- Li$_{6}$Mg$_{3}$Tl [P2$_{1}$/m]: r2SCAN E$_{f}$ -0.11 eV per atom
- Na$_{2}$Sn(BO$_{3}$)$_{2}$ [R-3]: r2SCAN E$_{f}$ -2.30 eV per atom
- K2ZnO2 [Ibam]: HSE06 E$_{f}$ -1.32 eV per atom
- SrHgBr$_{4}$ [I4$_{1}$/a]: r2SCAN E$_{f}$ -1.47 eV per atom
- alpha-Y$_{2}$TiO$_{5}$: r2SCAN E$_{f}$ -3.74 eV per atom
- InGeTe [R-3m]: PBEsol E$_{f}$ -0.16 eV per atom
- GaSiS$_{3}$ [P-31m]: r2SCAN+rVV10 E$_{f}$ -0.65 eV per atom
- TiSe (titanium monoselenide) [Pnma]: r2SCAN E$_{f}$ -1.27 eV per atom; vs lab value: TiSe (phase not stated): formation enthalpy -222 kJ/mol (298.15 K, provisional value, uncertainty 42 kJ/mol, phase homogeneity range uncertain, calorimetry)